First-principles data

Within r2SCAN, HgPb2BaF8 (space group Pmmm, #47) is found to have a 5d-projected electron count per Hg site in the occupied bands of 9.9, an occupied Hg 5d band center relative to the valence band maximum of -4.17 eV, a 2p-projected electron count per F site in the occupied bands of 5.7 and an occupied F 2p band center relative to the valence band maximum of -2.51 eV. Within r2SCAN, Al2CuPd2MgY3 (space group Amm2, #38) is found to have a 3p-projected electron count per Al site in the occupied bands of 2.5 and a mean energy of the filled aluminum 3p states measured from the Fermi level of -2.48 eV. Within r2SCAN, Ga4Cu4Ba (space group I4/m, #87) is found to have a 5p-projected electron count per Ba site in the occupied bands of 6.0, a mean energy of the filled barium 5p states measured from the Fermi level of -14.19 eV, a 3d-projected electron count per Cu site in the occupied bands of 9.7, a mean energy of the filled copper 3d states measured from the Fermi level of -3.66 eV, a 4s-projected electron count per Ga site in the occupied bands of 1.2 and a mean energy of the filled gallium 4s states measured from the Fermi level of -6.73 eV. Within r2SCAN+rVV10, Tl2SbSe3 (space group C2/m, #12) is found to have a 6s-projected electron count per Tl site in the occupied bands of 1.7, a mean energy of the filled thallium 6s states measured from the Fermi level of -5.16 eV, a 6p-projected electron count per Tl site in the occupied bands of 1.2, a 5s-projected electron count per Sb site in the occupied bands of 1.9, a mean energy of the filled antimony 5s states measured from the Fermi level of -8.30 eV and a 5p-projected electron count per Sb site in the occupied bands of 2.4. Within r2SCAN+rVV10, Ta3TeCl7 (space group P-3m1, #164) is found to have a 3p-projected electron count per Cl site in the occupied bands of 5.3 and an occupied Cl 3p band center relative to the valence band maximum of -4.84 eV. Within r2SCAN, ordered Rb0.5Li0.5PO3 (space group Fdd2, #43) is found to have a 4p-projected electron count per Rb site in the occupied bands of 6.0, an occupied Rb 4p band center relative to the valence band maximum of -8.07 eV, a 3p-projected electron count per P site in the occupied bands of 1.2, an occupied P 3p band center relative to the valence band maximum of -5.31 eV, a 2p-projected electron count per O site in the occupied bands of 5.1 and an occupied O 2p band center relative to the valence band maximum of -2.55 eV. CrRaS3 (space group P6_3/mmc, #194) was studied in r2SCAN, where its 3d-projected electron count per Cr site in the occupied bands equals 4.8, its mean energy of the filled chromium 3d states measured from the Fermi level equals -2.40 eV, its 3p-projected electron count per S site in the occupied bands equals 4.8 and its mean energy of the filled sulfur 3p states measured from the Fermi level equals -2.30 eV. Ag2CoGaF7 (space group Imma) was studied in r2SCAN+U, where its 4p-projected electron count per Ga site in the occupied bands equals 0.5, its occupied Ga 4p band center relative to the valence band maximum equals -5.70 eV, its 2p-projected electron count per F site in the occupied bands equals 5.7 and its occupied F 2p band center relative to the valence band maximum equals -4.36 eV.